[r2SCAN+rVV10 with HSE06 band edges] BaF2 (111)/SrTiO3 (110) heterostructure: valence offset (film less substrate) = -2.92 eV, conduction offset (film less substrate) = 2.58 eV